Computed values

We ran rev-vdW-DF2 + harmonic transition-state theory on inward diffusion of F at the stepped Mo(321) surface (1.8 F atoms/nm², from its most stable site on the surface to that up to 2.15 Å deep) (remark: not checked against measurements) and found that its log₁₀(k/s⁻¹) at 200 °C is -48.5, its log₁₀(k/s⁻¹) at 300 °C is -37.9 and its log₁₀(k/s⁻¹) at 400 °C is -30.4.
When a Zn-on-Si substitution (ZnSi) in zincblende Ge0.5Si0.5 (ordered model, q = -2, without phonon-carrier scattering) is calculated with PBEsol (partly with r2SCAN force constants) + T-matrix and Boltzmann transport (remark: the same calculation in r2SCAN missed its lab check on dopants that give free carriers; the real, disordered material conducts heat much less well), the defect concentration at which κ_latt(300 K) is 10% below its defect-free value is 4.1e+18 cm⁻³ and the defect concentration at which κ_latt(300 K) is 50% below its defect-free value is 8.8e+19 cm⁻³.
We ran LDA on r2SCAN+rVV10 geometries on a short-circuited metal-ferroelectric-metal capacitor of P4mm BaTiO3(001) with SrO-terminated SrRuO3(001) as the metal (17 cation planes with TiO2 outermost, ε_biaxial = -0.6%, SrRuO3 (Pm-3m perovskite) strained to the film's in-plane cell, sharp-interface monodomain model) (remark: the same calculation in r2SCAN+rVV10 missed its lab check; sensitive to spin; a band edge may be pinned at the Fermi level; includes any change in the interface's bonding) and found that its ΔφBn on switching P from pointing toward the electrode to pointing away from it is 0.80 eV.
We ran r2SCAN-D4//ωB97X-D3(BJ) on the insertion RhH(CO)4(g) + SiH2(g) → Rh(SiH3)(CO)4(g) (remark: the same calculation in ωB97M-V missed its lab check on activation energies; a lower saddle may exist) and found that its 298 K enthalpy of the transition structure for elementary step 1 of 2 on the singlet PES relative to infinitely separated reactants is -56.4 kJ/mol.
We ran r²SCAN on a free-standing 0.96 nm diameter [0001] nanowire of Pd2Si in P-62m (18 atoms per repeat, as Pd12Si6) and found that its broken-bond fraction of the ideal bulk-truncated structure (bulk bonds ≤ 3.06 Å) is 28 % and its share of atoms with fewer nearest neighbours than in the bulk (ideal cut) is 67 %.
When an O atom (bonded to 1 In and 3 Ga; to 3 Ga without the defect; 3.34 Å from the defect) at an O vacancy holding one H (charge -1; as H on metal; the missing O was bonded to 1 In and 2 Ga; nearest metals In at 1.5 Å, Ga at 1.7 Å, Ga at 2.7 Å, Ga at 3.5 Å and In at 3.7 Å) in amorphous indium-gallium oxide (1:1 In:Ga) is calculated with r²SCAN (remark: such values missed their lab check; a learned potential made the glass; metals trap two of the electrons, and in HSE06 such forms are almost never as stable as charge +1), the nuclear quadrupole coupling constant C_Q of ¹⁷O is 2.09 MHz and the electric field gradient asymmetry parameter is 0.56.
When a C atom (bonded to 3 F and C; C-F 1.32 to 1.36 Å, C-C 1.55 Å) of intact adsorbed hexafluoroacetylacetone (enol) on β-Si3N4 (0001) facet functionalized with NH2 at 6.0/nm² and NH at 6.0/nm² (coverage 0.67 × 10¹⁴ cm⁻²) is calculated with r2SCAN ΔSCF on r2SCAN+rVV10 geometries (remark: not checked against measurements; at best metastable, as a reacted form is lower; less sure, as electrons probably drifted into a level that the hole pulls down), the shift in C 1s binding energy from that of C bonded to 3 F and C in hexafluoroacetylacetone vapor (1.34, 1.34, 1.34 and 1.52 Å from its non-hydrogen neighbors) is -3.22 eV and the final-state (screening) part of the C 1s shift (relative to C bonded to 3 F and C in gaseous Hhfac, 1.34, 1.34, 1.34 and 1.52 Å from its heavy neighbours) is -1.21 eV.
We ran ωB97M-V/SMD//B3LYP-D4 on hydrolysis of Si(CH2SiH3)(OH)2–NHSiH3 (a cluster mimicking SiCN) at the Si–N bond promoted by H3PO4(aq) (3 extra explicit H2O, [etchant] = 1 M, associative pathway) (remark: this method missed its lab check; the change with temperature is unreliable; ωB97M-V's Si-N barriers are far below those from measured etch rates) and found that its effective activation Gibbs energy at 80 °C (maximum rise above the lowest preceding minimum, reactants included) is 53.5 kJ/mol, its log10 of the reaction rate per bond in 1/s from the Eyring equation at 80 °C with 1 M etchant is 4.9, its effective activation Gibbs energy at 160 °C (maximum rise above the lowest preceding minimum, reactants included) is 70.8 kJ/mol and its log10 of the reaction rate per bond in 1/s from the Eyring equation at 160 °C with 1 M etchant is 4.4.
We ran scalar-relativistic LDA on an isolated neutral Mg–Si atom pair (lowest state found, E(AB) − E(A) − E(B)) (remark: not checked against measurements) and found that its interatomic potential at 0.8 Å is 102.1 eV, its interatomic potential at 0.9 Å is 65.75 eV, its interatomic potential at 1 Å is 44.44 eV, its interatomic potential at 1.1 Å is 31.23 eV, its interatomic potential at 1.2 Å is 22.54 eV and its interatomic potential at 1.3 Å is 16.45 eV.
We ran HSE06 on r2SCAN geometries on an O atom (neighbours Ga at 1.87 Å (which has 3 O), In at 2.10 Å (5 O), Zn at 2.10 Å (5 O), Ga at 2.11 Å (5 O); 3.08 Å from the defect) at an O vacancy (charge +1; the missing O was bonded to 2 Ga and 1 Zn; nearest metals Ga at 1.7 Å, Zn at 1.9 Å, In at 2.8 Å, Ga at 2.8 Å and In at 3.4 Å) in amorphous InGaZnO4 (remark: not checked against measurements; a learned potential made the glass; this form is never the stable one in HSE06) and found that its ¹⁷O Fermi contact term is -37.4 MHz, its ¹⁷O hyperfine principal value (smallest in magnitude) is -25.6 MHz, its intermediate-magnitude principal component of the oxygen-17 hyperfine interaction is -25.8 MHz and its principal ¹⁷O HFCC (largest in magnitude) is -60.7 MHz.
When the gas-phase ion-pair formation e⁻ + Hf(NMe2)(OH)2 → Hf(NMe2)(OH)⁺ + OH⁻ + e⁻ is calculated with B2GP-PLYP-D3(BJ)//ωB97X-D3(BJ) (remark: not checked against measurements), the reaction threshold energy from thermochemistry at 0 K is 9.77 eV.
We ran r²SCAN on an O atom (neighbours Zn at 1.98 Å (which has 4 O), Zn at 2.02 Å (5 O), In at 2.14 Å (6 O), In at 2.28 Å (5 O); 2.56 Å from the defect) at interstitial H (charge -1; as H on metal; nearest metals In at 1.8 Å, Zn at 1.9 Å, In at 2.7 Å, Zn at 2.8 Å and Zn at 3.6 Å) in non-crystalline In–Ga–Zn oxide with [In]:[Ga]:[Zn] = 5:1:3 (remark: not checked against measurements; a learned potential made the glass; usually not the lowest form at this charge; without the cell's charged background, about 0.2 eV higher per unit of positive charge; with the core hole its sign may differ) and found that its initial-state O 1s core-level shift (CLS) from the mean O binding energy in the defect-free film is -0.53 eV and its O 1s binding energy shift in the initial-state approximation, relative to the same atom without the defect is -0.78 eV.
When the gas-phase reaction Pb(NEt2)2 → PbH(NEt2) + EtN=CHMe is calculated with transition-state theory on ωB97M(2)//PBE0-D3(BJ) (remark: not checked against measurements), the log10 of the high-pressure-limit rate constant in s⁻¹ at 200 °C is 0.1, the log10 of the high-pressure-limit rate constant in s⁻¹ at 300 °C is 2.4 and the log10 of the high-pressure-limit rate constant in s⁻¹ at 400 °C is 4.1.
We ran r2SCAN + Landauer transport on Mg segregated to the Σ7 (21-30)[0001] symmetric tilt GB in hexagonal close-packed Ru (replacing Ru, 1.64 solute atoms per nm²) (remark: this method missed its lab check on pure metals' clean boundaries; may not be converged) and found that its ΔRA relative to the clean boundary is 0.154 fΩ m², its areal resistance is 0.730 fΩ m², its average probability of electron reflection is 51.7 % and its G/A (Landauer) is 0.7083 ×10¹⁵ S/m².
When C at an interstitial site (C_{i}) in Pt-Al compound PtAl2 in Fm-3m is calculated with LAK + defect scattering theory (remark: not checked against measurements; a host atom left its site as it relaxed), the dilute-limit defect resistivity per at.% is 12.8 μΩ cm per at.%.
We ran PBE0-D3(BJ)//ωB97X-D3(BJ) on the gas-phase dissociation [ZnBr2]2 → ZnBr2 + ZnBr2 (remark: not checked against measurements) and found that its bond dissociation energy at 0 K is 0.92 eV.
When gaseous SiCl2(OEt) (name: dichloro(ethoxo)silicon) is calculated with binary-encounter-Bethe (BEB) theory on Hartree-Fock orbitals with an ωB97M-V threshold (remark: not checked against measurements), the σ_max (total electron-impact ionization) is 15.1 Å² and the electron energy E_max at peak ionization cross section is 76 eV.
We ran r2SCAN-D4//ωB97X-D3(BJ) on the gas-phase ligand exchange Ir(C2H4)2Cp + AlCl3 → Ir(C2H4)2Cl + AlCpCl2 (remark: not checked against measurements) and found that its enthalpy change from reactants to products at 298 K is 154.3 kJ/mol.
When the La-Mg-Rh compound LaMgRh in Pnma (r2SCAN-relaxed structure, b < a < c) is calculated with r2SCAN + spin-orbit coupling, the specific Sharvin conductance, (001) plane is 0.181 ×10¹⁵ S/m², the specific Sharvin conductance, (100) plane is 0.247 ×10¹⁵ S/m², the specific Sharvin conductance, (010) plane is 0.332 ×10¹⁵ S/m², the specific Sharvin conductance, (110) plane is 0.315 ×10¹⁵ S/m², the specific Sharvin conductance, (101) plane is 0.243 ×10¹⁵ S/m² and the specific Sharvin conductance, (011) plane is 0.329 ×10¹⁵ S/m².
When an Si2=N• dangling bond near the Si3N4/polar GaN interfaces (2.7 Å into the amorphous Si3N4 from interface 1, the Ga face, (0001), of GaN against Si3N4, total charge 0, reaction: N-H + H′2 → N-H′ + HH′) is calculated with HISS (remark: one path at one site in one model; the bonds that change differ from those named; an end point may not be fully relaxed; more than one step, with one saddle converged; the path dips below its start; not checked against measurements), the forward reaction barrier is 0.40 eV.
When a Cu-on-Si substitution (CuSi) in α-quartz SiO2 in P3221 (charge 0, spin 3/2, about C2 symmetry, nucleus: O with 1 Si at 1.63 Å and 1 Cu at 1.79 Å, 1.79 Å from the atom with the most spin, mean of 2 alike) is calculated with PBEsol on HSE06 geometries, the a_iso(¹⁷O) is -14.2 MHz, the oxygen-17 anisotropic hyperfine constant b, defined by A∥ = a + 2b is -10.8 MHz, the ¹⁷O quadrupolar coupling constant CQ is -5.39 MHz and the net unpaired spin inside the atomic Voronoi polyhedron is 0.409 electrons.
We ran transition-state theory on ωB97M(2)//PBE0-D3(BJ) on the gas-phase reaction As(OEt)3 → As(OH)(OEt)2 + C2H4 (remark: not checked against measurements) and found that its log10 of the high-pressure-limit rate constant in s⁻¹ at 200 °C is -14.7, its log10 of the high-pressure-limit rate constant in s⁻¹ at 300 °C is -9.8 and its log10 of the high-pressure-limit rate constant in s⁻¹ at 400 °C is -6.3.
When Si:As (Fd-3m, [As] = 7.7×10²⁰ cm⁻³, 1.56% of Si sites) (neutral dopants in a periodic supercell, undoped r2SCAN lattice parameters) is calculated with r²SCAN, the mean stress-free linear lattice strain is -0.001 % and the (Δa/a)/N_dopant is -0.02 Å^3.
When the reaction of adsorbed cyclo[C(CHC)CCHCHCH] with adsorbed O to adsorbed cyclo[C(CHC)CCCHCH] and OH on Rh(211) is calculated with r2SCAN+rVV10//rev-vdW-DF2 (remark: not checked against measurements; the slab's lower magnetic state isn't used), the ΔE_rxn (species adsorbed separately) is -0.02 eV.